DFT results

| Compound | Space group | Case | Method | Remark | Result |
|---|---|---|---|---|---|
| TiMn2S6 | P-3m1 | Cl substituting for S (site 2 of 3), 1 in 24 | HSE03 | - | net spin magnetization integrated over the cell 25 Bohr magnetons; largest local magnetic moment (spin contribution) 3.658 Bohr magnetons |
| VGaO4 | Cmcm, #63 | Ti dopant on a vanadium site, 1-in-6 replacement | DFT (PBEsol) | - | net spin magnetization integrated over the cell 0.958 Bohr magnetons; largest local magnetic moment (spin contribution) 0.181 Bohr magnetons |
| zinc blende HgSe | F-43m, #216 | Co dopant on a Hg site, 1-in-27 replacement | DFT (PBEsol) | doubtful: the moment doesn't fit the electron count, so bands are partly filled on this k-mesh | net spin magnetization integrated over the cell 2.75 Bohr magnetons; largest local magnetic moment (spin contribution) 2.038 Bohr magnetons |
| Bi3Sc2SbTe9 | P1, #1 | neutral Bi vacancy (site 3 of 3), 30-atom supercell | optB86b-vdW | doubtful: the moment doesn't fit the electron count, so bands are partly filled on this k-mesh | net spin magnetization integrated over the cell 0.637 Bohr magnetons; largest local magnetic moment (spin contribution) 0.112 Bohr magnetons |
| PtSn3S3Se5 | P3m1, #156 | Bi dopant on a Pt site, 1-in-4 replacement | r2SCAN+rVV10 | doubtful: the moment doesn't fit the electron count, so bands are partly filled on this k-mesh | net spin magnetization integrated over the cell 0.777 Bohr magnetons; largest local magnetic moment (spin contribution) 0.097 Bohr magnetons |
| Ti2WSiC4 | P3m1, #156 | Cr dopant on a W site, 1-in-4 replacement | DFT (PBEsol) | - | net spin magnetization integrated over the cell 2.012 Bohr magnetons; largest local magnetic moment (spin contribution) 1.407 Bohr magnetons |
| KO2Cl | Cmcm, #63 | Se dopant on a Cl site, 1-in-8 replacement | OFR2 | - | net spin magnetization integrated over the cell 1 Bohr magnetons; largest local magnetic moment (spin contribution) 0.294 Bohr magnetons |
| Zn4S3Te | Amm2 | Bi substituting for Te, 1 in 4 | DFT (r2SCAN) | - | net spin magnetization integrated over the cell 0.927 Bohr magnetons; largest local magnetic moment (spin contribution) 0.198 Bohr magnetons |
| PtGaAgO4 | Imma, #74 | Mn dopant on an Ag site, 1-in-4 replacement | DFT (r2SCAN) | - | net spin magnetization integrated over the cell 4.042 Bohr magnetons; largest local magnetic moment (spin contribution) 4.229 Bohr magnetons |
| AgCu2AsS4 | I-42m | neutral S-on-As antisite, 40-atom cell | DFT (r2SCAN) | - | net spin magnetization integrated over the cell 1 Bohr magnetons; largest local magnetic moment (spin contribution) 0.109 Bohr magnetons |
| BiSb3S3Te3 | - | Mg dopant on a Bi site in a sheet, 1-in-4 replacement | DFT (PBEsol) | doubtful: the moment doesn't fit the electron count, so bands are partly filled on this k-mesh | net spin magnetization integrated over the cell 0.601 Bohr magnetons; largest local magnetic moment (spin contribution) 0.034 Bohr magnetons |
| TiMnCoSn | F-43m | neutral Mn-on-Co antisite, 32-atom cell | DFT-LDA | doubtful: the moment doesn't fit the electron count, so bands are partly filled on this k-mesh | net spin magnetization integrated over the cell 1.76 Bohr magnetons; largest local magnetic moment (spin contribution) 1.353 Bohr magnetons |
| ordered Hf0.5Ti0.5O2 | P-42_1m, #113 | N dopant on an O site (next to 2 Hf and 1 Ti), 1-in-16 replacement | DFT (r2SCAN) | - | net spin magnetization integrated over the cell 0.999 Bohr magnetons; largest local magnetic moment (spin contribution) 0.539 Bohr magnetons |
| alpha-GeSe | - | Fe dopant on a Ge site, 1-in-16 replacement | r2SCAN+rVV10 | - | net spin magnetization integrated over the cell 4 Bohr magnetons; largest local magnetic moment (spin contribution) 3.374 Bohr magnetons |
| WBa3O6 | P2_1/c, #14 | N dopant on an O site (site 1 of 3), 8.33% N substitution | DFT (r2SCAN) | - | net spin magnetization integrated over the cell 1 Bohr magnetons; largest local magnetic moment (spin contribution) 0.668 Bohr magnetons |
| ordered Hf0.5Zr0.5S0.75Se1.25 | P1, #1 | As dopant on a Se site (site 4 of 5), 1-in-10 replacement | rVV10 | doubtful | net spin magnetization integrated over the cell 0.162 Bohr magnetons; largest local magnetic moment (spin contribution) 0.037 Bohr magnetons |
| HfCu3Cs2F12 | R-3m, #166 | neutral Cs interstitial, 36-atom supercell | r2SCAN+rVV10 | not the ground state | net spin magnetization integrated over the cell 5 Bohr magnetons; largest local magnetic moment (spin contribution) 0.714 Bohr magnetons |
| Ni4MgO8 | R-3m, #166 | Cl dopant on an O site (3-fold site), 1-in-16 replacement | DFT (PBEsol) | not the ground state | net spin magnetization integrated over the cell 5 Bohr magnetons; largest local magnetic moment (spin contribution) 1.502 Bohr magnetons |
| Hf2GeSiO8 | C2 | neutral Hf vacancy (site 1 of 2), 24-atom cell | DFT (PBEsol) | doubtful: it relaxed to a cell whose proportions differ from the given one's by over 8% | net spin magnetization integrated over the cell 0.070 Bohr magnetons; largest local magnetic moment (spin contribution) 0.147 Bohr magnetons |
| Li4HF3 | Pm-3m, #221 | neutral H vacancy, 32-atom supercell | DFT-LDA | - | net spin magnetization integrated over the cell 1 Bohr magnetons; largest local magnetic moment (spin contribution) 0.030 Bohr magnetons |
| HfKO3 | C2/m, #12 | neutral K vacancy, 40-atom supercell | DFT (r2SCAN) | - | net spin magnetization integrated over the cell 1 Bohr magnetons; largest local magnetic moment (spin contribution) 0.180 Bohr magnetons |
| VKS2O8 | C2/m, #12 | neutral Cu in an interstitial position, 36-atom supercell | DFT (r2SCAN) | - | net spin magnetization integrated over the cell 7 Bohr magnetons; largest local magnetic moment (spin contribution) 2.003 Bohr magnetons |
| In2Si2O7 | C2/m, #12 | W dopant on a Si site, 1-in-6 replacement | DFT (r2SCAN) | - | net spin magnetization integrated over the cell 1.926 Bohr magnetons |
| ordered AlP0.75As0.25 | Amm2, #38 | neutral P vacancy (site 1 of 4), 32-atom supercell | r2SCAN+D4 | doubtful | net spin magnetization integrated over the cell 1 Bohr magnetons |
| cubic ZrBaO3 | Pm-3m, #221 | Cr dopant on a Zr site, 25% Cr substitution | PBEsol+SOC | - | net spin magnetization integrated over the cell 2 Bohr magnetons; largest local magnetic moment (spin contribution) 1.924 Bohr magnetons; largest magnitude of the atomic orbital moment μL 0.173 Bohr magnetons |
| ordered ZnSiAs1.5Sb0.5 | C2, #5 | Sn dopant on a Sb site, 1-in-4 replacement | DFT (r2SCAN) | doubtful | net spin magnetization integrated over the cell 0.219 Bohr magnetons; largest local magnetic moment (spin contribution) 0.057 Bohr magnetons |
| MnCa2SbO6 | C2/m, #12 | neutral Mn antisite on the Ca site, 40-atom supercell | TASK | not the ground state | net spin magnetization integrated over the cell 21 Bohr magnetons; largest local magnetic moment (spin contribution) 4.648 Bohr magnetons |
| rock salt CrN | - | Pd dopant on a Cr site, 1-in-16 replacement | hybrid DFT (HSE06) | not the ground state; doubtful | net spin magnetization integrated over the cell 46 Bohr magnetons |
| CoC6N6H3 | P-31m, #162 | neutral N interstitial, 32-atom supercell | DFT (r2SCAN) | - | net spin magnetization integrated over the cell 3 Bohr magnetons |
| Al2Ge2O7 | P2_1/m, #11 | In dopant on a Ge site (site 1 of 2), 1-in-8 replacement | vdW-DF | - | net spin magnetization integrated over the cell 1 Bohr magnetons; largest local magnetic moment (spin contribution) 0.448 Bohr magnetons |
| Ga7N2P3As2 | P1, #1 | neutral N interstitial, 28-atom supercell | DFT-LDA | - | net spin magnetization integrated over the cell 0.912 Bohr magnetons; largest local magnetic moment (spin contribution) 0.197 Bohr magnetons |
| NiRh5Ta2 | Pbam, #55 | Fe dopant on a Ni site, 1-in-4 replacement | DFT (PBEsol) | doubtful | net spin magnetization integrated over the cell 2.086 Bohr magnetons |